Relaxed structures from a DFT study of the reaction Se-Se + H2O → Se-OH + H-Se of one molecule with one Se-Se bond in amorphous As2Se3

They can include metastable forms, forms that only their symmetry keeps from distorting, and reference structures, such as a clean host or a free molecule. Many lattices were held, and may come from another functional. Learned potentials proposed many of the starting structures, and made any amorphous part.

A cell of the film with the gas or its products, at a minimum along the reaction's path (42 As, 2 H, 1 O and 63 Se atoms), relaxed in r2SCAN+rVV10:
108
Lattice="14.635 -0.0197 0.0833 -0.0248 14.6683 -0.4297 0.09 -0.4382 14.8518" pbc="T T T"
As 2.072 4.76 -0.099
Se 5.584 12.109 -0.087
As 10.551 9.698 0.122
Se 4.174 5.812 0.505
Se 2.33 13.566 0.51
As 3.376 11.396 0.574
Se 11.989 11.541 0.649
Se 13.766 10.003 0.832
Se 7.693 0.546 1.058
As 7.014 10.742 1.335
As 9.323 13.543 1.297
As 10.468 2.039 1.88
Se 12.752 6.545 1.878
As 10.348 6.713 1.892
Se 12.608 3.11 2.228
Se 6.102 3.375 2.233
Se 1.012 7.91 2.322
Se 10.146 9.079 2.44
Se 0.383 1.03 2.549
As 13.384 8.687 2.836
As 1.982 14.051 2.835
Se 8.124 12.223 2.91
Se 6.834 7.234 3.145
Se 0.597 12.076 3.054
As 7.109 1.418 3.253
Se 5.232 -0.094 3.419
Se 10.668 0.12 3.356
Se 2.822 3.22 3.495
Se 10.158 5.643 4.04
As 2.22 9.219 3.98
As 4.915 4.208 4.18
As 12.692 3.162 4.615
Se 14.419 4.845 4.562
As 7.756 5.522 4.571
As 13.926 0.989 4.781
As 7.559 8.818 4.849
Se 12.445 11.837 4.847
Se 3.094 7.216 5.018
As 4.06 0.805 5.322
As 0.137 11.996 5.404
As 1.684 3.879 5.559
Se 5.63 9.952 5.691
Se 0.665 9.636 5.775
Se 5.638 2.604 5.854
Se 11.149 8.57 6.072
Se 9.314 11.644 6.253
Se 4.847 13.613 6.282
Se 0.814 1.779 6.367
As 9.632 2.474 6.376
Se 8.335 0.385 6.468
Se 7.796 7.043 6.482
As 3.993 8.542 6.832
As 11.491 10.826 6.819
As 11.898 -0.11 7.03
As 12.589 5.445 7.505
As 9.653 13.713 7.506
As 12.661 7.866 7.809
Se 8.401 3.944 7.861
Se 5.268 6.84 7.992
Se 11.273 2.01 8.052
Se 3.398 13.447 8.127
Se 0.233 5.343 8.282
Se 13.26 13.801 8.416
As 3.732 4.217 8.485
As 6.833 2.272 8.666
Se 5.529 10.755 8.9
As 7.531 9.426 9.221
Se 11.351 6.507 9.286
As 7.119 13.68 9.282
Se 3.324 6.4 9.427
Se 2.268 2.601 9.625
As 14.629 3.338 9.7
Se 5.636 3.958 9.944
As 9.167 11.222 9.887
As 4.877 0.121 9.956
Se 1.708 9.564 10.161
As 11.646 13.893 10.236
Se 8.047 1.139 10.408
As 12.485 10.398 10.653
As 0.275 7.774 11.049
Se 4.778 11.226 11.083
Se 7.758 6.446 11.199
O 8.63 3.779 11.318
Se 6.8 8.607 11.34
Se 7.91 12.687 11.334
Se 10.277 9.748 11.403
Se 12.471 1.282 11.647
H 9.498 4.164 11.556
As 3.438 9.327 11.797
Se 12.889 12.509 11.752
Se 14.478 4.136 12.007
Se 4.142 -0.254 12.204
H 8.227 3.48 12.153
As 2.054 4.991 12.303
Se 13.389 9.095 12.444
As 3.981 2.123 12.575
Se 11.088 5.519 12.662
As 10.542 1.672 13.042
Se 1.42 7.201 13.088
As 9.001 6.766 13.232
Se 2.291 10.843 13.312
As 5.78 4.869 13.484
Se 6.146 2.498 13.612
Se 11.373 3.72 14.117
Se 8.585 10.389 14.312
Se 2.59 1.982 14.537
Se 7.83 5.226 14.706
Se 11.517 0.423 14.842

A cell of the film with the gas or its products, at a minimum along the reaction's path (42 As, 2 H, 1 O and 63 Se atoms), relaxed in r2SCAN+rVV10:
108
Lattice="14.635 -0.0197 0.0833 -0.0248 14.6683 -0.4297 0.09 -0.4382 14.8518" pbc="T T T"
As 1.957 4.614 -0.078
Se 7.527 5.889 0.001
Se 5.55 12.265 -0.004
As 10.502 9.809 0.13
Se 2.28 13.578 0.391
Se 11.983 11.64 0.541
Se 3.996 5.767 0.56
As 3.358 11.436 0.585
Se 13.75 10.095 0.732
Se 7.714 0.535 1.013
As 7.013 10.857 1.338
As 9.392 13.615 1.357
As 10.455 2.095 1.737
Se 12.736 6.698 1.914
As 10.331 6.848 1.994
Se 12.524 3.298 2.105
Se 6.103 3.395 2.242
Se 1.007 8.057 2.231
Se 0.382 1.171 2.378
Se 10.127 9.241 2.463
As 1.947 14.173 2.695
As 13.4 8.858 2.793
Se 8.154 12.3 2.942
Se 0.55 12.207 2.953
As 7.117 1.42 3.216
Se 6.905 7.287 3.256
Se 5.216 -0.073 3.403
Se 10.595 0.3 3.422
Se 2.868 3.229 3.529
As 2.235 9.333 3.899
As 4.96 4.212 4.22
Se 10.253 5.865 4.187
As 12.65 3.236 4.494
Se 14.419 4.875 4.48
As 13.857 1.036 4.571
As 7.856 5.558 4.635
Se 3.076 7.292 4.884
Se 12.454 11.979 4.856
As 7.618 8.827 5.004
As 0.171 12.129 5.32
As 4.121 0.816 5.356
As 1.625 3.864 5.541
Se 0.676 9.759 5.688
Se 5.652 9.949 5.763
Se 5.736 2.588 5.857
Se 11.161 8.72 6.102
Se 0.727 1.733 6.218
Se 9.376 11.81 6.315
Se 4.921 13.593 6.274
Se 8.387 0.527 6.535
As 9.59 2.664 6.491
Se 7.78 7.004 6.602
As 3.948 8.513 6.773
As 11.947 0.053 6.938
As 11.559 10.972 6.854
As 12.373 5.437 7.476
As 9.764 13.881 7.551
As 12.686 7.854 7.763
Se 5.134 6.727 7.904
Se 11.328 2.151 8.053
Se 8.357 4.025 8.09
Se 3.471 13.365 8.113
Se 13.5 13.971 8.171
Se 14.64 5.112 8.329
As 3.589 4.025 8.465
As 6.775 2.318 8.773
Se 5.592 10.66 8.942
Se 3.085 6.264 9.189
As 7.554 9.264 9.172
Se 11.291 6.614 9.271
As 7.199 13.701 9.265
Se 2.066 2.472 9.633
As 14.427 3.207 9.789
As 9.197 11.04 9.853
As 11.906 13.423 9.918
As 4.924 0.056 9.959
Se 5.466 3.965 10.004
Se 1.909 9.427 10.144
Se 7.991 1.177 10.52
As 12.549 10.097 10.558
As 0.45 7.632 10.988
Se 7.945 6.255 11.237
Se 6.714 8.268 11.186
Se 4.958 11.106 11.173
Se 7.971 12.577 11.248
Se 12.048 0.872 11.426
Se 13.291 12.211 11.431
Se 10.333 9.723 11.491
As 3.552 9.24 11.866
H 10.801 5.209 12.046
Se 14.325 4.089 12.075
Se 4.254 -0.315 12.227
O 9.015 3.542 12.206
As 1.961 4.808 12.329
Se 13.524 8.895 12.365
H 8.105 3.336 12.517
As 3.966 2.065 12.554
As 10.233 0.538 12.976
Se 1.533 7.077 13.063
Se 11.087 6.081 13.196
As 8.86 6.973 13.324
Se 2.306 10.737 13.315
Se 10.159 2.873 13.469
Se 6.084 2.605 13.638
As 5.656 4.981 13.56
Se 8.568 10.566 14.314
Se 2.59 1.861 14.523
Se 11.781 0.551 14.837

A cell of the film after the reaction (42 As, 2 H, 1 O and 63 Se atoms), relaxed in r2SCAN+rVV10:
108
Lattice="14.635 -0.0197 0.0833 -0.0248 14.6683 -0.4297 0.09 -0.4382 14.8518" pbc="T T T"
As 2.034 4.657 -0.061
Se 7.585 6.017 -0.08
Se 5.557 12.2 -0.036
As 10.537 9.803 0.075
Se 2.311 13.572 0.396
Se 4.071 5.849 0.527
As 3.36 11.412 0.575
Se 11.969 11.642 0.612
Se 13.737 10.09 0.771
Se 7.701 0.533 1.014
As 7.02 10.796 1.311
As 9.363 13.586 1.326
As 10.433 2.071 1.765
Se 12.803 6.632 1.886
As 10.397 6.716 1.928
Se 12.519 3.252 2.116
Se 6.124 3.432 2.236
Se 1.026 8.049 2.225
Se 0.405 1.152 2.389
Se 10.13 9.111 2.368
As 1.978 14.159 2.702
As 13.4 8.796 2.799
Se 8.153 12.249 2.91
Se 0.584 12.19 2.954
As 7.134 1.451 3.212
Se 6.912 7.23 3.257
Se 5.241 -0.046 3.396
Se 10.6 0.239 3.396
Se 2.885 3.231 3.521
As 2.257 9.318 3.896
As 4.97 4.228 4.217
Se 10.299 5.858 4.182
As 12.663 3.213 4.507
Se 14.427 4.857 4.492
As 13.88 1.021 4.581
As 7.907 5.516 4.622
Se 12.471 11.926 4.833
Se 3.091 7.269 4.874
As 7.642 8.778 4.987
As 0.181 12.104 5.317
As 4.137 0.827 5.351
As 1.642 3.851 5.539
Se 0.706 9.74 5.691
Se 5.756 2.598 5.849
Se 5.683 9.91 5.751
Se 11.18 8.671 6.11
Se 0.753 1.72 6.225
Se 9.38 11.755 6.262
Se 4.921 13.597 6.27
Se 8.386 0.486 6.51
As 9.614 2.612 6.462
Se 7.817 6.961 6.591
As 3.975 8.481 6.764
As 11.561 10.932 6.834
As 11.947 -0.004 6.915
As 9.754 13.818 7.511
As 12.396 5.425 7.556
As 12.731 7.843 7.769
Se 5.161 6.688 7.885
Se 11.345 2.093 8.027
Se 8.405 3.991 8.065
Se 3.466 13.386 8.105
Se 13.493 13.921 8.162
Se 0.043 5.109 8.273
As 3.593 3.999 8.459
As 6.807 2.295 8.736
Se 5.564 10.652 8.919
Se 3.118 6.244 9.187
As 7.517 9.247 9.16
As 7.19 13.676 9.247
Se 11.384 6.65 9.356
Se 2.09 2.462 9.672
As 14.452 3.198 9.831
As 9.163 11.029 9.833
As 4.937 0.07 9.946
As 11.89 13.472 9.926
Se 5.493 3.938 9.968
Se 1.858 9.404 10.148
Se 8.018 1.147 10.485
As 12.542 10.127 10.559
As 0.407 7.624 11.02
Se 7.919 6.226 11.131
Se 4.904 11.107 11.141
Se 6.689 8.239 11.169
Se 7.938 12.556 11.239
Se 12.098 0.914 11.441
Se 10.322 9.723 11.469
Se 13.244 12.243 11.455
As 3.525 9.233 11.854
O 8.938 3.542 12.135
Se 14.362 4.086 12.117
Se 4.302 -0.274 12.231
As 1.99 4.832 12.342
H 8.009 3.319 12.379
Se 13.513 8.951 12.395
As 4.008 2.105 12.565
As 10.233 0.534 12.923
Se 11.07 5.824 13.116
Se 1.514 7.092 13.087
H 11.739 7.151 13.112
As 8.953 6.956 13.168
Se 2.298 10.741 13.307
Se 9.977 2.839 13.462
As 5.703 5.044 13.506
Se 6.128 2.664 13.633
Se 8.565 10.51 14.282
Se 2.671 1.903 14.561
Se 11.742 0.584 14.819

A cell of the film after the gas was taken out (42 As and 63 Se atoms), relaxed in r2SCAN+rVV10:
105
Lattice="14.635 -0.0197 0.0833 -0.0248 14.6683 -0.4297 0.09 -0.4382 14.8518" pbc="T T T"
Se 5.6 11.813 -0.184
As 1.979 4.769 -0.08
Se 7.457 6.156 -0.133
As 10.579 9.521 0.105
Se 2.511 13.648 0.51
Se 4.035 5.896 0.552
As 3.357 11.391 0.595
Se 11.944 11.425 0.598
Se 13.758 9.936 0.843
Se 7.541 0.439 1.092
As 6.995 10.488 1.311
As 9.172 13.409 1.291
As 10.397 1.838 1.782
Se 12.733 6.468 1.818
As 10.337 6.581 2
Se 12.481 3.035 2.118
Se 6.116 3.41 2.275
Se 1.007 7.861 2.302
Se 10.163 8.97 2.431
Se 0.415 1.075 2.453
As 13.364 8.593 2.828
As 2.008 14.124 2.808
Se 8.015 12.026 2.889
Se 0.607 12.145 2.949
Se 10.526 -0.027 3.347
As 7.131 1.439 3.275
Se 6.887 7.194 3.281
Se 2.863 3.148 3.521
Se 5.286 -0.084 3.578
As 2.204 9.239 3.915
As 4.912 4.218 4.217
Se 10.247 5.719 4.246
Se 14.373 4.756 4.437
As 12.629 3.095 4.508
As 13.877 0.932 4.631
As 7.837 5.524 4.732
Se 12.437 11.954 4.823
As 7.625 8.823 4.938
Se 3.103 7.274 4.997
As 0.152 12.061 5.3
As 4.147 0.846 5.484
As 1.603 3.804 5.518
Se 0.633 9.69 5.683
Se 5.683 9.993 5.69
Se 5.728 2.669 5.912
Se 11.091 8.723 6.107
Se 0.715 1.699 6.281
Se 9.334 11.848 6.272
Se 4.961 13.675 6.433
Se 8.419 0.58 6.577
As 9.685 2.681 6.585
Se 7.819 7.075 6.615
As 3.996 8.616 6.797
As 11.503 10.979 6.823
As 11.961 0.055 7.056
As 12.465 5.532 7.502
As 9.745 13.872 7.577
As 12.701 7.955 7.733
Se 5.205 6.888 7.992
Se 8.42 4.09 8.11
Se 11.351 2.123 8.207
Se 0.131 5.306 8.179
Se 3.489 13.504 8.26
Se 13.423 13.893 8.325
As 3.631 4.226 8.432
As 6.811 2.393 8.784
Se 5.618 10.882 8.918
As 7.596 9.512 9.188
Se 3.173 6.434 9.294
Se 11.442 6.698 9.342
As 7.239 13.843 9.405
Se 2.159 2.638 9.595
As 14.526 3.388 9.718
As 9.255 11.271 9.896
Se 5.476 4.034 9.982
As 4.954 0.191 10.09
Se 1.864 9.604 10.166
As 11.858 13.799 10.187
Se 8.031 1.354 10.58
As 12.572 10.3 10.602
As 0.442 7.77 11.003
Se 7.71 6.439 11.05
Se 4.958 11.267 11.148
Se 6.824 8.623 11.269
Se 10.348 9.776 11.403
Se 8.068 12.753 11.389
Se 13.135 12.399 11.645
Se 12.58 1.159 11.694
As 3.54 9.39 11.856
Se 14.416 4.285 11.998
Se 10.172 4.546 11.992
Se 4.254 -0.206 12.335
As 2.05 4.963 12.313
Se 13.478 8.998 12.388
As 3.967 2.173 12.636
As 10.576 1.342 13.04
As 9.089 6.472 12.994
Se 1.566 7.224 13.06
Se 2.303 10.872 13.323
As 5.602 5.055 13.481
Se 6.112 2.716 13.61
Se 11.127 3.525 13.901
Se 8.572 10.102 14.281
Se 2.577 2.003 14.597
Se 11.509 0.104 14.871

A cell of the film with the gas or its products, at a minimum along the reaction's path (42 As, 2 H, 1 O and 63 Se atoms), relaxed in r2SCAN+rVV10:
108
Lattice="14.635 -0.0197 0.0833 -0.0248 14.6683 -0.4297 0.09 -0.4382 14.8518" pbc="T T T"
Se 5.528 11.471 -0.277
H 0.41 13.357 -0.345
O 14.08 13.275 -0.163
Se 7.369 6.114 -0.1
As 1.876 4.742 -0.04
As 10.525 9.327 0.143
H 13.87 14.012 0.434
Se 11.843 11.27 0.484
Se 3.94 5.849 0.604
Se 2.799 13.742 0.642
As 3.318 11.367 0.668
Se 13.702 9.857 0.874
Se 7.338 0.329 1.165
As 6.958 10.264 1.3
As 8.992 13.296 1.284
As 10.22 1.736 1.82
Se 12.626 6.37 1.808
Se 12.326 2.906 2.14
As 10.238 6.481 2.091
Se 5.986 3.326 2.32
Se 0.915 7.771 2.287
Se 0.402 1.074 2.493
Se 10.099 8.876 2.489
As 13.264 8.49 2.83
Se 7.856 11.876 2.871
Se 0.564 12.131 2.864
As 1.98 14.11 2.877
Se 10.341 14.503 2.91
As 7.06 1.396 3.335
Se 6.857 7.112 3.351
Se 5.265 14.495 3.38
Se 2.797 3.103 3.594
As 2.129 9.159 3.878
As 4.841 4.188 4.276
Se 14.261 4.656 4.416
Se 10.213 5.657 4.351
As 12.519 2.996 4.53
As 13.794 0.853 4.633
As 7.802 5.456 4.823
Se 12.383 11.911 4.766
Se 3.026 7.209 4.988
As 7.565 8.759 5.008
As 0.105 12.021 5.217
As 4.099 0.848 5.626
As 1.476 3.743 5.557
Se 0.559 9.652 5.631
Se 5.604 9.926 5.724
Se 5.689 2.684 5.994
Se 11.016 8.694 6.102
Se 9.293 11.836 6.225
Se 0.608 1.62 6.303
Se 8.339 0.561 6.618
Se 4.861 13.653 6.559
As 9.594 2.666 6.667
Se 7.746 7.014 6.693
As 3.894 8.554 6.799
As 11.458 10.958 6.783
As 11.886 0.044 7.105
As 12.321 5.481 7.539
As 9.669 13.825 7.589
As 12.592 7.909 7.752
Se 5.082 6.831 8.021
Se 8.336 4.05 8.222
Se 11.265 2.088 8.277
Se 14.621 5.217 8.297
Se 3.377 13.455 8.378
Se 13.335 13.858 8.372
As 3.511 4.153 8.471
As 6.712 2.352 8.852
Se 5.501 10.835 8.952
As 7.471 9.451 9.204
Se 3.041 6.376 9.295
Se 11.304 6.682 9.357
As 7.151 13.787 9.456
Se 2.029 2.58 9.638
As 14.398 3.334 9.779
As 9.158 11.194 9.885
Se 5.353 3.988 10.031
As 4.867 0.129 10.184
Se 1.824 9.565 10.231
As 11.743 13.774 10.215
Se 7.932 1.299 10.64
As 12.496 10.286 10.618
As 0.361 7.752 11.043
Se 7.598 6.385 11.076
Se 4.894 11.218 11.2
Se 6.701 8.569 11.289
Se 10.266 9.687 11.363
Se 8.015 12.679 11.413
Se 12.96 12.374 11.716
Se 12.476 1.118 11.756
Se 10.089 4.501 12.024
As 3.458 9.363 11.958
Se 14.309 4.255 12.052
Se 4.181 -0.259 12.434
As 1.946 4.928 12.351
Se 13.412 9.007 12.42
As 3.873 2.121 12.687
As 8.989 6.429 13.01
As 10.453 1.333 13.063
Se 1.464 7.187 13.102
Se 2.223 10.854 13.424
As 5.503 5.017 13.529
Se 6.011 2.678 13.668
Se 11.026 3.499 13.954
Se 8.545 9.94 14.282
Se 2.454 1.971 14.63
Se 11.301 0.021 14.885

A cell of the film with the gas or its products, at a minimum along the reaction's path (42 As, 2 H, 1 O and 63 Se atoms), relaxed in r2SCAN+rVV10:
108
Lattice="14.635 -0.0197 0.0833 -0.0248 14.6683 -0.4297 0.09 -0.4382 14.8518" pbc="T T T"
As 2.006 4.779 -0.085
Se 7.482 6.192 -0.119
Se 11.11 11.695 0.057
As 10.969 9.313 0.256
O 12.819 12.276 0.441
Se 4.036 5.968 0.521
As 3.519 11.284 0.557
Se 2.975 13.644 0.592
Se 13.855 9.382 1.022
Se 7.118 0.508 1.103
As 8.644 13.341 1.101
As 7.067 10.088 1.215
As 10.187 1.663 1.688
Se 12.595 6.105 1.695
H 13.477 10.621 1.728
Se 12.411 2.524 2.079
As 10.241 6.58 2.086
Se 5.977 3.516 2.305
Se 0.555 0.847 2.464
Se 10.431 8.947 2.61
Se 7.677 11.847 2.741
Se 10.1 14.391 2.713
Se 1.048 6.957 2.798
Se 0.93 11.909 2.821
As 2.21 13.976 2.845
As 13.479 7.966 2.944
As 7.069 1.579 3.274
Se 6.992 7.15 3.296
Se 2.817 3.094 3.561
Se 5.325 0.001 3.805
As 2.184 8.794 3.909
Se 10.222 5.478 4.225
As 4.798 4.285 4.267
Se 14.126 4.396 4.414
As 12.53 2.583 4.466
Se 12.545 11.751 4.507
As 14.001 0.587 4.625
As 7.834 5.469 4.809
As 7.7 8.81 4.949
As 0.232 11.858 5.103
Se 3.253 7.138 5.271
As 1.45 3.675 5.511
As 4.172 0.956 5.675
Se 0.668 9.515 5.651
Se 5.754 9.994 5.684
Se 5.745 2.814 5.984
Se 11.062 8.696 6.134
Se 9.447 11.912 6.087
Se 0.711 1.524 6.303
Se 8.517 0.647 6.534
As 9.76 2.754 6.628
Se 7.882 7.075 6.641
As 11.61 10.987 6.593
Se 4.97 13.746 6.555
As 4.096 8.684 6.9
As 12.015 0.085 7.1
As 12.501 5.534 7.493
As 9.783 13.859 7.521
As 12.694 7.965 7.754
Se 5.284 6.956 8.13
Se 11.435 2.146 8.229
Se 8.487 4.115 8.196
Se 0.165 5.324 8.175
Se 3.49 13.511 8.372
Se 13.445 13.868 8.361
As 3.671 4.314 8.454
As 6.857 2.413 8.77
Se 5.651 10.912 8.889
As 7.625 9.53 9.15
Se 11.455 6.675 9.343
Se 3.263 6.489 9.425
As 7.259 13.837 9.386
Se 2.216 2.678 9.578
As 14.574 3.393 9.702
As 9.312 11.287 9.78
Se 5.516 4.031 9.987
As 4.992 0.19 10.16
Se 1.847 9.637 10.174
As 11.89 13.814 10.229
Se 8.069 1.345 10.554
As 12.652 10.303 10.566
As 0.467 7.779 11.012
Se 7.776 6.522 11.084
Se 4.952 11.289 11.107
Se 6.904 8.72 11.279
Se 10.403 9.783 11.268
Se 8.152 12.732 11.333
Se 13.231 12.397 11.626
Se 12.604 1.179 11.724
As 3.561 9.396 11.83
Se 14.443 4.281 11.99
Se 10.234 4.583 12.021
As 2.074 4.957 12.306
Se 4.385 -0.198 12.432
Se 13.48 9.002 12.387
As 4.034 2.174 12.672
As 10.516 1.436 12.943
As 9.155 6.513 13.034
Se 1.612 7.228 13.055
Se 2.389 10.888 13.338
As 5.635 5.118 13.469
Se 6.166 2.786 13.629
Se 11.139 3.538 13.944
Se 8.796 9.701 14.297
Se 5.804 10.813 14.399
H 13.358 11.953 14.435
Se 2.641 2.019 14.629
Se 11.186 -0.044 14.7

A cell of the film after the reaction (42 As, 2 H, 1 O and 63 Se atoms), relaxed in r2SCAN+rVV10:
108
Lattice="14.635 -0.0197 0.0833 -0.0248 14.6683 -0.4297 0.09 -0.4382 14.8518" pbc="T T T"
Se 7.411 6.259 -0.108
As 1.949 4.809 -0.046
Se 11.116 11.743 0.025
As 10.866 9.375 0.266
O 12.876 12.2 0.315
Se 3.98 6.006 0.549
As 3.451 11.337 0.587
Se 2.931 13.704 0.624
Se 7.101 0.558 1.119
As 8.618 13.384 1.13
As 7.011 10.131 1.222
Se 13.698 9.624 1.373
Se 12.491 6.182 1.56
As 10.153 1.702 1.744
Se 12.376 2.561 2.124
As 10.159 6.606 2.07
H 12.998 10.588 2.243
Se 5.932 3.572 2.321
Se 0.553 0.962 2.523
Se 10.274 8.977 2.604
Se 0.989 7.02 2.666
Se 7.625 11.891 2.752
Se 0.834 12.029 2.812
Se 10.056 14.423 2.763
As 2.18 14.048 2.882
As 13.383 7.889 3.012
As 7.038 1.642 3.288
Se 6.93 7.175 3.321
Se 2.781 3.204 3.594
Se 5.3 0.057 3.811
As 2.089 8.85 3.839
Se 10.208 5.557 4.238
As 4.78 4.365 4.296
Se 14.07 4.498 4.416
As 12.497 2.669 4.506
Se 12.465 11.945 4.626
As 14.005 0.703 4.686
As 7.818 5.513 4.828
As 7.629 8.844 4.964
As 0.189 11.911 5.109
Se 3.149 7.191 5.208
As 1.403 3.823 5.528
Se 0.514 9.524 5.543
As 4.126 1.019 5.664
Se 5.673 10.027 5.676
Se 5.702 2.87 5.999
Se 11.012 8.78 6.113
Se 9.367 11.985 6.104
Se 0.685 1.681 6.364
Se 8.443 0.731 6.551
Se 4.914 13.807 6.551
As 9.695 2.834 6.669
Se 7.82 7.114 6.662
As 11.515 11.061 6.664
As 3.988 8.722 6.857
As 11.953 0.166 7.101
As 12.401 5.593 7.516
As 9.719 13.943 7.524
As 12.607 8.026 7.758
Se 5.169 7.006 8.108
Se 8.416 4.185 8.241
Se 0.06 5.395 8.222
Se 11.355 2.206 8.274
Se 3.428 13.572 8.364
Se 13.374 13.931 8.362
As 3.574 4.342 8.479
As 6.782 2.479 8.798
Se 5.566 10.954 8.892
As 7.537 9.568 9.156
Se 11.339 6.755 9.342
Se 3.149 6.541 9.393
As 7.198 13.893 9.389
Se 2.118 2.745 9.646
As 14.476 3.469 9.76
As 9.236 11.318 9.784
Se 5.43 4.098 10.008
As 4.931 0.244 10.158
Se 1.749 9.674 10.218
As 11.803 13.845 10.214
Se 7.989 1.399 10.581
As 12.578 10.318 10.612
Se 7.694 6.561 11.094
As 0.373 7.829 11.096
Se 4.869 11.338 11.11
Se 6.815 8.755 11.284
Se 10.315 9.825 11.292
Se 8.081 12.774 11.332
Se 13.158 12.44 11.611
Se 12.486 1.21 11.729
As 3.481 9.449 11.856
Se 14.358 4.356 12.049
Se 10.131 4.601 12.029
Se 4.326 -0.146 12.431
As 1.994 5.022 12.358
Se 13.401 9.066 12.473
As 3.986 2.227 12.681
As 10.418 1.437 12.987
As 9.085 6.553 13.038
Se 1.539 7.291 13.126
Se 2.321 10.949 13.365
As 5.565 5.165 13.487
Se 6.114 2.837 13.65
Se 11.038 3.557 13.952
Se 8.726 9.772 14.294
H 13.381 11.805 14.286
Se 5.731 10.849 14.414
Se 2.588 2.054 14.633
Se 11.174 0.012 14.753

A cell of the film after the gas was taken out (42 As and 63 Se atoms), relaxed in r2SCAN+rVV10:
105
Lattice="14.635 -0.0197 0.0833 -0.0248 14.6683 -0.4297 0.09 -0.4382 14.8518" pbc="T T T"
Se 5.514 11.634 -0.209
Se 7.379 6.111 -0.105
Se 11.286 0.47 0.05
As 1.894 4.731 -0.043
As 10.517 9.443 0.112
Se 3.953 5.854 0.592
As 3.275 11.349 0.646
Se 11.863 11.354 0.628
Se 2.527 13.644 0.582
Se 13.687 9.879 0.893
Se 7.392 0.348 1.141
As 6.932 10.356 1.31
As 9.039 13.328 1.317
As 10.267 1.76 1.816
Se 12.647 6.389 1.786
As 10.256 6.491 2.021
Se 12.357 2.947 2.151
Se 5.987 3.332 2.307
Se 0.924 7.777 2.32
Se 10.077 8.883 2.431
Se 0.335 1.024 2.487
As 13.275 8.492 2.843
Se 7.891 11.92 2.901
As 1.94 14.098 2.866
Se 0.558 12.098 2.966
As 7.037 1.386 3.317
Se 6.821 7.112 3.329
Se 5.203 14.504 3.265
Se 10.385 -0.108 3.376
Se 2.771 3.091 3.576
As 2.117 9.167 3.929
As 4.821 4.164 4.263
Se 10.2 5.681 4.288
Se 14.264 4.678 4.444
As 12.52 3.019 4.542
As 13.78 0.866 4.653
As 7.792 5.449 4.772
Se 12.364 11.908 4.838
Se 3.027 7.21 5.016
As 7.562 8.743 4.985
As 0.08 12 5.312
As 4.066 0.805 5.562
As 1.485 3.747 5.556
Se 0.538 9.622 5.688
Se 5.62 9.92 5.726
Se 5.654 2.632 5.965
Se 10.999 8.686 6.13
Se 0.607 1.636 6.313
Se 9.259 11.815 6.279
Se 4.856 13.622 6.507
Se 8.326 0.54 6.62
As 9.585 2.645 6.641
Se 7.747 6.989 6.66
As 3.913 8.555 6.816
As 11.424 10.943 6.84
As 11.875 0.021 7.101
As 12.335 5.475 7.543
As 9.658 13.824 7.607
As 12.59 7.902 7.764
Se 5.105 6.823 8.021
Se 8.324 4.039 8.183
Se 11.255 2.081 8.258
Se 14.638 5.223 8.296
Se 3.388 13.44 8.339
Se 13.328 13.851 8.374
As 3.526 4.16 8.467
As 6.71 2.341 8.838
Se 5.529 10.826 8.952
As 7.503 9.449 9.213
Se 3.065 6.377 9.305
Se 11.316 6.66 9.37
As 7.153 13.784 9.448
Se 2.046 2.581 9.632
As 14.416 3.335 9.77
As 9.173 11.202 9.912
Se 5.366 3.983 10.026
As 4.866 0.126 10.153
Se 1.817 9.557 10.213
As 11.753 13.756 10.227
Se 7.932 1.298 10.631
As 12.504 10.26 10.631
As 0.376 7.735 11.038
Se 7.627 6.379 11.076
Se 4.901 11.211 11.194
Se 6.728 8.559 11.293
Se 10.276 9.706 11.409
Se 8.005 12.689 11.419
Se 12.469 1.115 11.739
Se 13.027 12.358 11.692
As 3.463 9.352 11.932
Se 14.325 4.245 12.048
Se 10.101 4.492 12.026
As 1.963 4.917 12.349
Se 4.184 -0.261 12.405
Se 13.414 8.968 12.422
As 3.884 2.119 12.68
As 9.009 6.421 13.017
As 10.465 1.302 13.082
Se 1.485 7.179 13.098
Se 2.216 10.842 13.382
As 5.516 5.012 13.519
Se 6.028 2.674 13.653
Se 11.041 3.48 13.947
Se 8.516 10.027 14.286
Se 2.487 1.964 14.637
